Computed values

Calculations on a freestanding sheet of VMoWS6 in Cm, no. 8 (1 layer) with r2SCAN+D3(BJ) yield an enthalpy of formation of -0.94 eV per atom.

With DFT (PBEsol), we obtain for Pb7MgS8 in P2/m, no. 10 an enthalpy of formation of -0.65 eV per atom.

With DFT (PBEsol), we obtain for TaTiSi4 in F222, no. 22 an enthalpy of formation of -0.63 eV per atom.

Calculations on SnO2 in P6422, no. 181 with DFT (PBE) (remark: doubtful: it includes the strain energy of another functional's geometry) yield an enthalpy of formation of -1.25 eV per atom. Measurements on SnO2 (P42/mnm) find a formation enthalpy of -577.6 kJ/mol (298 K).

Calculations on AlGaInAs3 in P3m1, no. 156 with rSCAN (remark: doubtful: it includes the strain energy of another functional's geometry) yield an enthalpy of formation of -0.47 eV per atom.

With DFT-LDA, we obtain for GeSiN2O in Cm, no. 8 (remark: doubtful: it includes the strain energy of another functional's geometry) an enthalpy of formation of -1.41 eV per atom.

With DFT (PBE), we obtain for NiRuGeSi in P21, no. 4 (remark: doubtful: it includes the strain energy of another functional's geometry) an enthalpy of formation of -0.36 eV per atom.

With DFT (PBE), we obtain for PbSnSSe in P3m1 (remark: doubtful: it includes the strain energy of another functional's geometry) an enthalpy of formation of -0.41 eV per atom.

With RPBE, we obtain for ordered W0.75Mo0.25B2 in P3m1, no. 156 an enthalpy of formation of -0.36 eV per atom.

Calculations on Ti2SiO6 in C2, no. 5 with DFT (PBEsol) yield an enthalpy of formation of -2.98 eV per atom.

Calculations on Ga2AlAs3 in Cm with DFT (PBE) yield an enthalpy of formation of -0.38 eV per atom.

With PET-OMAD-S (machine-learned potential), we obtain for Ag2ScLi2 in C2/m, no. 12 an enthalpy of formation of -0.14 eV per atom.

Calculations on TiTaSi2 in Immm with r2SCAN meta-GGA (remark: doubtful: it includes the strain energy of another functional's geometry) yield an enthalpy of formation of -0.40 eV per atom.

With DFT (PBE), we obtain for orthorhombic-I ZrO2 in Pbca (remark: doubtful: it includes the strain energy of another functional's geometry) an enthalpy of formation of -3.42 eV per atom. When ZrO2 (monoclinic, P21/c) is measured, the formation enthalpy is -258.5 kcal/mol (298 K).

Calculations on a sheet of Pb4SSe2Te in Cm (1 layer) with MACE-MPA-0 (machine-learned potential) (remark: doubtful: it includes the strain energy of another functional's geometry) yield an enthalpy of formation of -0.45 eV per atom.

Calculations on Bi2Sb2Te5Se in Pm with PET-OMAD-S+D3(BJ) (machine-learned potential) yield an enthalpy of formation of -0.19 eV per atom.